ordered InP0.25As0.75 (space group Cmmm)
functional: DFT (PBE)
lattice parameter along the a axis: 8.095 Å
cell length b: 11.42 Å
lattice parameter c: 4.006 Å
density: 6.414 g/cm^3
mean nearest-neighbour (NN) spacing: 2.824 Å